tetragonal BaLa₅S₈ in I-4, point defect Va_{La} (q = 0) (site 1 of 2), 28-atom cell, μ_i = μ_i(pure element)
functional: DFT-PBEsol
remark: doubtful: the cell, or its vacuum, may be too small for this result
defect formation enthalpy ΔH_f: 4.52 eV

tetragonal La₂AuCu₂ in P4/mbm, point defect Va_{Cu} (q = 0), 30-atom cell, μ_i = μ_i(pure element)
functional: r2SCAN+SOC
remark: doubtful: it includes the strain energy of another functional's geometry
defect formation enthalpy ΔH_f: 0.13 eV

cubic Nb₆NiAu in Pm-3, point defect Va_{Au} (q = 0), 32-atom cell, μ_i = μ_i(pure element)
functional: AM05
remark: doubtful: it includes the strain energy of another functional's geometry
defect formation enthalpy ΔH_f: 3.73 eV

AgMnSe2 in P-3m1, neutral Mn-on-Ag antisite, 36-atom cell, from the pure elements
functional: r2SCAN+rVV10
defect formation enthalpy ΔH_f: -1.39 eV

BaCu3S3 in Pm-3n, neutral S vacancy, 28-atom cell, from the pure elements
functional: MACE-MPA-0 (machine-learned potential)
defect formation enthalpy ΔH_f: 1.93 eV

tetragonal NbPd₁₄Al in P4/mmm, point defect Oᵢ (q = 0), 32-atom cell, μ_i = μ_i(pure element)
functional: MS0
remark: doubtful: it includes the strain energy of another functional's geometry
defect formation enthalpy ΔH_f: -0.02 eV

monoclinic Na₂AcSbTe₄ in P2/m, point defect Teᵢ (q = 0), 32-atom cell, μ_i = μ_i(pure element)
functional: DFT-HSE06
remark: doubtful: it includes the strain energy of another functional's geometry
defect formation enthalpy ΔH_f: 0.46 eV

orthorhombic Rb₂ZnGe in Cmcm, point defect Va_{Ge} (q = 0), 32-atom cell, μ_i = μ_i(pure element)
functional: DFT-r2SCAN
defect formation enthalpy ΔH_f: 2.23 eV

tetragonal ScRuFe₂C in P4/mmm, point defect Va_{Ru} (q = 0), 30-atom cell, μ_i = μ_i(pure element)
functional: DFT-r2SCAN
defect formation enthalpy ΔH_f: 0.83 eV

tetragonal Ca₅Cu₂Cd in I4/mcm, point defect Va_{Cu} (q = 0), 32-atom cell, μ_i = μ_i(pure element)
functional: DFT-HSE06
remark: doubtful: it includes the strain energy of another functional's geometry
defect formation enthalpy ΔH_f: 0.62 eV

tetragonal Ba₂MgGa₄Al₃ in P-4m2, point defect Va_{Ba} (q = 0), 30-atom cell, μ_i = μ_i(pure element)
functional: DFT-HSE06
remark: doubtful: it includes the strain energy of another functional's geometry
defect formation enthalpy ΔH_f: 3.45 eV

Mg2Co3Ga in R-3m, neutral Mg-on-Ga antisite, 24-atom cell, from the pure elements
functional: DFT-r2SCAN
defect formation enthalpy ΔH_f: 1.55 eV